Simulation summary

Within CCSD(T)//ωB97X-D3(BJ), the gas-phase silylation Ti(CH3)Cl3 + Si2Cl6 → Ti(SiCl3)Cl3 + SiCl3CH3 (remark: not checked against measurements) is found to have a reaction enthalpy at 298 K of -22.9 kJ/mol.
Within harmonic transition-state theory on r²SCAN+rVV10//rev-vdW-DF2, the reaction Ta(cyclo[CCHCHCHCH])(CO)4* → Ta(CO)4* + cyclo[CCHCHCHCH]* on N-terminated ε-TaN(10-11) (remark: the same calculation in rev-vdW-DF2 missed its lab check on barriers; an adsorbate's ring lies on the surface, and has nearly left its metal) is found to have a log10 of the forward rate constant in s⁻¹ (200 °C) of 7.4, a log10 of the forward rate constant in s⁻¹ (300 °C) of 8.3 and a log10 of the forward rate constant in s⁻¹ (400 °C) of 8.9.
a SnS<sub>2</sub>-supported HfSSe layer (Se-Hf-S bottom to top) in AbC AbC registry (stacking sequence read from the bottom up, capital letters denote anions, lattice-matched by strain) was studied in optB86b-vdW (remark: not checked against measurements), where its electrostatic potential step (vacuum above minus below) equals 75.5 mV, its interlayer shear mode of rigid layers equals 18.5 cm-1 and its interlayer breathing mode of rigid layers equals 31.2 cm-1.
An ordered monolayer of the thiol C4H10S (R-SH → RS* + ½ H2, R = butyl) on bare NiAl(110) was studied in optB88-vdW on rev-vdW-DF2 geometries (remark: this kind of calculation missed its lab check), where its packing density with the lowest energy per molecule (out of 3.46 and 4.33) equals 4.33 molecules/nm².
Br atom adsorption on the (100) surface of Cu (space group Fm-3m) (unreconstructed vicinal (9 -1 1) surface, steps along [011], terrace width 11.4 Å, one Br per 7.6 Å of step length, Br at a step site, bound to 2 step-edge Cu) was studied in RPBE on rescaled PBEsol geometries (remark: not checked against measurements), where its energy relative to its best terrace site equals -0.17 eV.
Within r²SCAN+rVV10, the reaction GeH4(g) → GeH3* + H* (dissociative adsorption; GeH3 goes to the In rest atom and H to the In adatom) at an adatom and the nearest rest atom (bare In and bare In) on clean InN(0001)-(2×2) surface with In adatoms (1.30 nm² surface cell) (remark: this method missed its lab check on barriers; its electronic state is in doubt; the path was followed in a higher electronic state; the surface has already gained unpaired spins) is found to have an activation barrier (from the adsorbed state) of 0.61 eV and an overall barrier (largest rise from any state to a later one) of 0.61 eV.
Within DFT-r2SCAN, an O atom (bonded to 1 Ga and 2 Zn; 2.79 Å from the defect) at an O vacancy holding two H (charge +2; as one H on metal and a hydroxyl; the missing O was bonded to 1 Ga and 3 Zn; nearest metals Ga at 1.7 Å, Zn at 2.1 Å, Zn at 2.1 Å, Zn at 2.3 Å and Zn at 3.4 Å) in amorphous gallium zinc oxide with an atomic Ga:Zn ratio of 1:5 (remark: such values missed their lab check; a learned potential made the glass) is found to have a quadrupole coupling C_Q of ¹⁷O of 4.77 MHz and a field-gradient asymmetry η of 0.21.
Within G0W0@ωB97X-D3(BJ)//ωB97X-D3(BJ), gaseous MoO(acac)2 (name: bis(acetylacetonato)oxomolybdenum) (remark: not checked against measurements) is found to have a binding energy of occupied level 7 (counted from the highest, with levels of like energy grouped) of 11.4 eV, a binding energy of occupied level 8 (counted from the highest, with levels of like energy grouped) of 11.8 eV, a binding energy of occupied level 9 (counted from the highest, with levels of like energy grouped) of 12.1 eV, a binding energy of occupied level 10 (counted from the highest, with levels of like energy grouped) of 12.1 eV, a binding energy of occupied level 11 (counted from the highest, with levels of like energy grouped) of 12.4 eV and a binding energy of occupied level 12 (counted from the highest, with levels of like energy grouped) of 12.8 eV.
A Zn atom (bonded to 5 O; 3.96 Å from the defect) at an O vacancy (charge 0; the missing O was bonded to 4 Zn; nearest metals Zn at 1.6 Å, Zn at 1.6 Å, Zn at 1.7 Å, Zn at 2.1 Å and Ga at 3.5 Å) in amorphous oxide with a metal composition of In:Ga:Zn = 5:1:6 was studied in LAK on r²SCAN geometries (remark: such values missed their lab check; a learned potential made the glass), where its quadrupole coupling C_Q of ⁶⁷Zn equals 19.6 MHz.
the reaction Ir(C2H4)2(Cp)* → Ir(C2H4)(Cp)* + C2H4* on Ir(211) precovered with 4.4 CO per nm² (surface cell area 1.82 nm²) was studied in harmonic transition-state theory on rev-vdW-DF2 (remark: this method missed its lab check on clean surfaces' barriers; the barrier may be far too high, as the path may not begin at the reactant's lowest pose; any barrier to entering the layer is left out), where its log10 of the reaction probability per collision from the gas (300 °C, if the layer doesn't block it) equals 0.0.
SiHMe3 adsorbed on hydroxylated rutile SnO2(110), with 4.7 terminal OH and 4.7 bridging OH per nm² (coverage 0.78 per nm², intact) was studied in rev-vdW-DF2//r²SCAN+rVV10 (remark: not checked against measurements; depends on the slab's thickness; at best metastable, as a reacted form is lower in r2SCAN+rVV10), where its adsorption energy (negative if bound) equals -0.35 eV.
the osmium–iridium neutral-atom pair in isolation (spin-polarized (unrestricted), lowest state found) was studied in scalar-relativistic Hartree-Fock (remark: unlike r2SCAN's), where its net number of unpaired spins (0.6 Å apart) equals 5, its net number of unpaired spins (1.1 Å apart) equals 5, its net number of unpaired spins (1.8 Å apart) equals 5 and its net number of unpaired spins (2 Å apart) equals 7.
Within RPBE on rescaled rev-vdW-DF2 geometries, H in place of one Al atom 2.2 Å below the Al/Rh-terminated RhAl(110) surface (H sits at the side of the vacancy, whose formation is included) (remark: the same calculation in rev-vdW-DF2 missed its lab check on pure metals) is found to have a substitution energy (H taken from gaseous ½ H2, Al returned to solid Al) of 2.81 eV and a segregation energy (from the like site 4.3 Å deep, negative if this site is favored) of 0.01 eV.
Within r²SCAN + one-dimensional multiphonon theory with HSE06 coupling, a substitutional N impurity at the O site (N<sub>O</sub>) in cubic Y<sub>2</sub>O<sub>3</sub> (total spin moment of 1 μB in the +2 charge state and 0 μB in the +1 charge state) (remark: one charge is never the lowest (negative U); the spin is unsure; the host also self-traps holes; such values missed their lab check badly, and real capture can be far faster) is found to have a direct multiphonon capture cross-section at 300 K (hole capture at charge +1) of 9.6e-20 cm².
Within LAK on r²SCAN geometries, an O atom (bonded to 1 Ga and 3 Zn; 3.30 Å from the defect) at an O vacancy with one H 2.6 Å away (charge -1; as H on metal; the missing O was bonded to 4 Zn; the metals nearest to the vacant site are Zn at 1.5 Å, Zn at 1.6 Å, Zn at 1.8 Å, Zn at 2.1 Å and Zn at 3.5 Å) in amorphous gallium zinc oxide with an atomic Ga:Zn ratio of 1:2 (remark: such values missed their lab check; a learned potential made the glass; metals trap two of the electrons, and in HSE06 such forms are almost never as stable as charge +1) is found to have a quadrupole coupling C_Q of ¹⁷O of -2.01 MHz.
The reaction O-H* + SnBr4 → O-SnBr3* + HBr (first ligand exchange) on hydroxylated cubic bixbyite In<sub>2</sub>O<sub>3</sub>(111) with 3.4 bridging OH groups per nm² (1.78 nm² surface cell) was studied in transition-state theory on RPBE//r²SCAN+rVV10 (remark: r2SCAN+rVV10 missed its lab check on barriers; a lower path may exist; the products lie above the transition state; the saddle may be that of another motion), where its log10 of the rate of crossing the barrier in s⁻¹ (from the gas at 1 Torr, per free site, 300 °C) equals -8.9, its log10 of the rate of crossing the barrier in s⁻¹ (from the gas at 1 Torr, per free site, 400 °C) equals -7.5, its log10 of the rate constant of crossing the barrier in s⁻¹ (from an intermediate, 100 °C) equals -4.9, its log10 of the rate constant of crossing the barrier in s⁻¹ (from an intermediate, 200 °C) equals -1.0, its log10 of the rate constant of crossing the barrier in s⁻¹ (from an intermediate, 300 °C) equals 1.5 and its log10 of the rate constant of crossing the barrier in s⁻¹ (from an intermediate, 400 °C) equals 3.3.
Within r²SCAN+rVV10, a lone Sb adatom at a square-microfaceted A step on Os(0001) (remark: this method missed its lab check on barriers) is found to have a hopping barrier on the upper terrace of 0.252 eV, a hopping barrier along the step's foot of 0.735 eV, a barrier for descending the step by a hop, from its upper edge of 0.192 eV and a Ehrlich-Schwoebel barrier by a hop (descent saddle less terrace saddle) of -0.114 eV.
Within CCSD(T)//ωB97X-D3(BJ), the gas-phase dissociative ionization e⁻ + LaEt3 → LaEt2⁺ + C2H5 + 2 e⁻ (remark: not checked against measurements) is found to have a thermochemical threshold energy at 0 K of 7.35 eV.
An O atom (bonded to 1 In, 1 Ga and 1 Zn; 3.51 Å from the defect) at interstitial H (charge -1; as a hydroxyl; nearest metals Zn at 2.5 Å, In at 2.5 Å, Zn at 2.5 Å, In at 2.6 Å and Zn at 2.6 Å) in a-InGaZnO<sub>4</sub> cooled at a rate of 3 × 10¹² K/s was studied in HSE06 on r²SCAN geometries (remark: such values missed their lab check; a learned potential made the glass; it may ionize in a larger cell; metals trap two of the electrons, and in HSE06 such forms are almost never as stable as charge +1; includes a lasting rearrangement of the glass), where its quadrupole coupling C_Q of ¹⁷O equals 5.69 MHz.
the protolysis of Ir(acac)(cod) by HCOOH in the gas phase, giving Ir(HCOO)(cod) and Hacac (Hacac: acetylacetone (enol), acac: acetylacetonate, cod: 1,5-cyclooctadiene) was studied in transition-state theory with Eckart tunneling on ωB97M-V//ωB97X-D3(BJ) (remark: this method missed its lab check on rates), where its log10 of the reaction probability per collision (100 °C, high-pressure limit) equals -6.2, its log10 of the reaction probability per collision (200 °C, high-pressure limit) equals -5.6, its log10 of the reaction probability per collision (300 °C, high-pressure limit) equals -5.6 and its log10 of the reaction probability per collision (400 °C, high-pressure limit) equals -5.6.
A Zn atom (neighbours O at 1.92, 2.00, 2.04 and 2.12 Å; nearest metal Ga at 3.08 Å; 2.84 Å from the defect) at interstitial H (charge +1; as a hydroxyl; nearest metals Ga at 2.3 Å, Zn at 2.4 Å, Zn at 2.8 Å, Ga at 3.0 Å and Ga at 3.3 Å) in amorphous gallium zinc oxide with an atomic Ga:Zn ratio of 5:1 was studied in r²SCAN ΔSCF (remark: not checked against measurements; a learned potential made the glass; without the cell's charged background, about 0.2 eV higher per unit of positive charge), where its core-level Zn 2p binding-energy shift (relative to its element's mean in the defect-free film) equals 0.64 eV.
Within DFT-HSE06, the Ga vacancy (V_Ga) near the Al<sub>2</sub>O<sub>3</sub>/Ga-terminated GaAs(001) interface (6.1 Å deep in GaAs, measured from interface 1 (upper cation-terminated (001) face of GaAs against Al<sub>2</sub>O<sub>3</sub>), 4 As neighbours) (remark: one site in one model; the defect moves or rebonds away from this site; not converged with the cell's size; this method missed its lab check; includes rebonding) is found to have a mass-weighted displacement ΔQ between the charge states (+1/-2) of 22.3 amu^½ Å.
N on O's site next to Nb on Zr's site in monoclinic ZrO2 (space group P21/c) (charge +1, spin 1/2, on the O site with 3 Zr at a mean 2.09 Å, about C1 symmetry, nucleus: O with 3 Zr at 2.19 to 2.28 Å and 1 Nb at 2.23 Å, 2.85 Å from the atom with the most spin) was studied in r²SCAN on HSE06 geometries (remark: this charge is never the stable one), where its quadrupole coupling eQVzz/h of ¹⁷O equals -1.73 MHz and its net spin on the atom (in its Voronoi cell) equals 0.025 electrons.
Within r²SCAN on HSE06 geometries, Sc on Mg's site next to Ti on Mg's site in MgO (space group Fm-3m) (charge 0, spin 3/2, about C2v symmetry, nucleus: Ti with 6 O at 2.17 to 2.23 Å, part of the defect and with the most spin) (remark: transition-metal guests' couplings missed their lab check; much of the isotropic part may be the PAW potential's error; the orbital term is left out, and may be large; in a test radical the isotropic part was over 25% off the all-electron value) is found to have an isotropic ⁴⁷Ti hyperfine coupling a of 10.2 MHz.